Computed values

compound & symmetry & case & method & remark & result \\
\hline
O at the Σ5 (001) twist grain boundary in bcc Mo & - & 0.99 nm² per solute atom & DFT (PBEsol) & only its sign in r2SCAN was checked against measurements & change in ideal work of separation per segregant atom, Rice-Wang thermodynamic model, segregant remaining at its as-fractured site (negative if embrittling) -1.03 eV \\
water attack facilitated by HF(aq) on the SiN_x model cluster Si(OH)$_{3}$-NHSiH$_{3}$ with rupture of the Si–N bond & - & 3 additional explicit water molecules, 1 M etchant, associative mechanism & r2SCAN-D4/SMD//B3LYP-D4 & this method missed its lab check; in ωB97M-V/SMD it lies below a neighboring minimum, so is no barrier from that side & ΔG(TS2, Si–N cleavage + H transfer) vs. separated reactants at 25 °C 26.7 kJ mol⁻¹ \\
CH$_{3}$NC(CH$_{3}$)NCH$_{2}$ on the mixed cobalt/silicon-terminated CoSi (100) surface & - & - & RPBE//rev-vdW-DF2 & the same calculation in rev-vdW-DF2 missed its lab check on binding energies & ΔG of adsorption at 200 °C and a pressure of 10 Pa, harmonic adsorbate model -0.29 eV; ΔG of adsorption at 300 °C and a pressure of 10 Pa, harmonic adsorbate model 0.02 eV; ΔG of adsorption at 400 °C and a pressure of 10 Pa, harmonic adsorbate model 0.33 eV \\
Lu-doped anatase TiO$_{2}$ with 2 Lu substituting for Ti and 1 oxygen vacancy per 12 formula units & - & lowest-energy configuration found, zero stress, space group P1 & HSE06 on r2SCAN+rVV10 geometries & not checked against measurements; 4f levels left out & calculated band gap 4.31 eV \\
reaction TiCp(NH)Cl2* → Ti(HCl)CpNCl* on N/Ti-terminated TiN(100) & - & - & rev-vdW-DF2 & this method puts whole depositions too far uphill & energy change of the surface reaction, each species adsorbed on its own 2.73 eV \\
gaseous TiF(OMe)3 & - & - & PBE0-D3(BJ) & - & Ti-L bond length (L bound through F) 1.785 angstrom; Ti-L bond length (L bound through O) 1.775 angstrom; IAO net atomic charge on the central titanium atom 1.56 e; QTAIM charge on the central Ti 2.35 e \\
gas-phase reaction Ru(C2H5)Cp(CO)2 + Si(OH)4 → Ru(OSi(OH)3)(C2H5)(CO)2 + CpH & - & second reactant: a molecular model of a silanol, in a model with no Si-H; surface modeled: silica & ωB97X-D3(BJ) & - & length of the newly formed H–C bond in the second product 1.11 angstrom; Mayer bond order of the new H-C bond in the second product 0.92 \\
the gas-phase dissociation Sn(O)H⁻ → SnH + O⁻ & - & - & ωB97M-V//ωB97X-D3(BJ) & not checked against measurements & dissociation energy at 0 K 4.34 eV \\
monoclinic (P21/c) HfO2 with Y on 12.5% of the cation sites and compensating vacancies on 3.12% of the O sites, with the dopants filling adjacent cation planes in turn, normal to the polar phase's a axis & - & no external stress, supercell composition Hf$_{28}$Y$_{4}$O$_{62}$ & DFT (PBEsol) & - & ⟨ε^S⟩, static relative permittivity 17.7; lowest principal low-frequency permittivity at constant strain, electronic plus ionic 14.9; second-largest principal static permittivity at constant strain 18.4; maximum principal value of the clamped static dielectric tensor (constant strain) 19.8 \\
amorphous TiO$_{2}$ with 4.1 OH/nm² & - & reaction Ru(tmm)(CO)3 → Ru(tmm)(CO)2* + CO (Ru(tmm)(CO)3 = tricarbonyl(trimethylenemethane)ruthenium) at a full inhibitor layer of pyridine (bound by pyridine + H* → C5H6N*; 1.4 per nm²), less one molecule per cell,, in-plane cell area 1.46 nm² & r2SCAN+rVV10 & not checked against measurements; one patch of a glass that a learned potential made & adsorbed-product state energy with respect to the isolated reactants 0.27 eV; E(separated products) − E(separated reactants) 0.63 eV \\
amorphous HfF$_{4}$ & - & ligand transfer F* + Hacac → acac* + HF, which hands acac to a top Hf atom (originally bonded to 6 F), 1.39 nm² slab cell & ωB97M-V//r2SCAN+rVV10 & not checked against measurements; one site of one small amorphous model & E$_{ads}$ of the reactant prior to reaction (more negative = stronger binding) -1.82 eV; energy of reaction between the separated reactants and the separated products -0.90 eV; energy of the adsorbed product state with respect to the separated reactants -1.24 eV; desorption energy of the gaseous reaction product 0.35 eV; energy of reaction from isolated reactants to desorbed products, with the surface in its most stable structure found -1.00 eV \\
AlN (wurtzite), Sc content 33.3% of all cation sites, Sc in alternate (0001) layers only & - & no applied stress, Al$_{32}$Sc$_{16}$N$_{48}$ supercell, polarization reversed uniformly by way of the layered hexagonal phase & r2SCAN meta-GGA & not checked against measurements & barrier height for polarization switching 116.4 meV per formula unit; energy difference between the reversed and initial states at fixed dopant positions 0.0 meV per formula unit \\
chlorine-terminated Si(001)-2×1 surface with one phosphorus atom just beneath the reaction site & - & reaction H2(g) + Cl* → H* + HCl(g) (exchange with a surface group; the two bonds swap partners) at a surface Si atom, in-plane supercell area 2.36 nm² & rev-vdW-DF2//r2SCAN+rVV10 & not checked against measurements & adsorption energy before reaction, E(adsorbed) − E(separated) -0.04 eV; E(separated products) − E(separated reactants) 0.78 eV; pre-desorption reaction energy, from separated reactants to adsorbed products 0.61 eV; energy cost of desorbing the gaseous product from the surface 0.17 eV \\
detachment of PF$_{3}$ from surface-bound Co(PF$_{3}$), with both PF$_{3}$ and Co staying adsorbed, on Co(0001) & - & - & harmonic transition-state theory on rev-vdW-DF2 & this method missed its lab check on barriers; no saddle, as the path falls straight to the products & log10 of the reverse reaction rate per site in s⁻¹ at unit coverages and 300 °C 11.8 \\
bare AlN(10-10) & - & surface Al atom (bonded to 3 N, and to O of the adsorbate; level with the adsorbate-free surface's top heavy atom; Al-N 1.84 to 1.89 Å, Al-adsorbate O 1.83 Å) beside reacted acetic acid (split into C2H3O2 (on Al) and H (on N)), coverage 1.08 per nm² & HSE06 ΔSCF on r2SCAN+rVV10 geometries & its lab check passed, but had no case like this; its calibration, in a metal, may not carry over; other products may be lower & Al 2p3/2 core ionization energy (relative to the vacuum level of the surface with no adsorbate, calibrated using one experimental peak) 78.51 eV \\
Ce-doped polar orthorhombic HfO$_{2}$ (Pca2₁) with Ce on 6.25% of cation sites & - & single-domain (111) epitaxial film at +3% in-plane biaxial strain, single Hf$_{30}$Ce$_{2}$O$_{64}$ SQS, 1 ∥ long axis, 3 ∥ polarization defined relative to the fluorite phase & r2SCAN+rVV10 & not checked against measurements & piezoelectric tensor component e$_{31}$ -3.60 C/m²; piezoelectric tensor component e$_{32}$ -2.15 C/m²; piezoelectric tensor component e$_{15}$ -0.59 C/m²; piezoelectric tensor component e$_{24}$ 0.65 C/m² \\
CH$_{3}$CH$_{2}$CH$_{2}$ on the Si/Ti-terminated C54 TiSi$_{2}$(131) surface (a < b < c setting) & - & - & rev-vdW-DF2 & - & q$_{Bader}$(ads) -0.65 e; work function change upon adsorption at one adsorbate per 1.11 nm² -0.48 eV; wavenumber of the stiffest harmonic adsorbate mode 3001 1/cm \\
a-InGaZnO$_{4}$ (cooling rate 270 K/ps) & - & O atom (neighbours Ga at 1.83 Å (which has 4 O), Ga at 1.93 Å (5 O), Zn at 1.95 Å (4 O)), quenched sample no. 4, free of defects, convolved with a 1 eV broadening function, energies calibrated on the observed peak of ZnO & LAK with a full core hole on r2SCAN geometries & not checked against measurements; a learned potential made the glass & O K-edge peak absorption cross section (single peak) 1.28 Mb \\
carbon (C) & Fd-3m & Mn$_{i}$, q = +1, without phonon-carrier scattering & PBEsol (partly with r2SCAN force constants) + T-matrix and Boltzmann transport & the same calculation in r2SCAN missed its lab check on dopants that give free carriers; from a small supercell, whose images affect the defect strongly; rough, as a distortion around the defect is nearly unstable & concentration of defects at which the phonon thermal conductivity at 300 K falls by 10% 6.8e+17 cm⁻³; concentration of defects at which the phonon thermal conductivity at 300 K falls by 50% 9.2e+18 cm⁻³ \\
RuO(C$_{6}$H$_{6}$)* → Ru(C$_{6}$H$_{6}$)* + O* on Ru(0001) & - & - & optB88-vdW//rev-vdW-DF2 & this method puts whole depositions too far uphill & energy change of the surface reaction, each species adsorbed on its own -0.66 eV \\
pair of neutral Co and Hf atoms in vacuum & - & lowest-energy electronic solution found, vs. two non-interacting atoms & scalar-relativistic MP2 & not checked against measurements; lacks spin-orbit coupling, which matters here; far from CCSD(T), as second order isn't enough & interaction potential at an internuclear distance of 1.3 Å 16.63 eV; interaction potential at an internuclear distance of 1.4 Å 5.291 eV; interaction potential at an internuclear distance of 1.5 Å -1.156 eV; interaction potential at an internuclear distance of 1.6 Å -4.528 eV \\
loss of H⁺ from [Mn(OH)$_{2}$(H$_{2}$O)$_{4}$]⁺ to give [Mn(OH)$_{3}$(H$_{2}$O)$_{3}$] in water & - & - & LC-ωPBE-D3(BJ)/SMD//B3LYP-D4 with no outer waters and a literature proton hydration energy & the same calculation in ωB97M-V/SMD missed its lab check; the method's mean absolute error on like measurements is 4.1 log units & pKa value at 25 °C 5.1 \\
K$_{2}$Ni$_{12}$As$_{7}$ & P-6 & DFT-r2SCAN optimised crystal structure & r2SCAN + Boltzmann transport with a constant mean free path & this method missed its lab check; the mean Hall coefficient's sign depends on the scattering that is assumed; the bands' parts of the mean Hall coefficient nearly cancel, so unequal scattering could change even its sign; so anisotropic that a polycrystal's value can lie far from the mean & ordinary Hall coefficient for B ∥ a and ω$_{cτ}$ ≪ 1 at 295 K (R$_{H}$ < 0 for electrons) -2.83 ×10⁻¹⁰ m³/C; ordinary weak-field Hall coefficient at 295 K with the field along the c axis (negative for electron-like carriers) 2.23 ×10⁻¹⁰ m³/C; orientationally averaged weak-field ordinary Hall coefficient at 295 K -1.14 ×10⁻¹⁰ m³/C \\
a 2-atom Rh cluster on α-cristobalite SiO2(101) with 4.9 single silanols per nm² & - & lowest heaped or upright form & r2SCAN+rVV10 & - & minimum Rh–Rh distance within the cluster 2.24 angstrom; shortest distance to a surface H atom 2.22 angstrom; net Bader charge of the cluster 0.14 e; net Hirshfeld spin moment of the cluster 3.9 μ_B; E$_{adh}$ (vs. isolated cluster at its as-adsorbed geometry, positive if bound) 1.28 eV \\